DFT results

We ran rev-vdW-DF2 on dissociation of adsorbed CH into C* and H* on W(110) (remark: this method missed its lab check) and found that its barrier height from the adsorbed reactant to the transition state is 1.28 eV. When a substitutional Fe impurity at the Si site (Fe_Si) in low quartz (SiO2) (lowest-energy structure taken separately for each charge) is calculated with HSE06 (remark: not checked against measurements), the (0/-1) level relative to the valence band maximum is 2.26 eV, the pressure coefficient of the (0/-1) charge transition level with respect to the valence band edge is 49 meV/GPa and the rate of change with pressure of E_C − E_T for the (0/-1) level is 56 meV/GPa.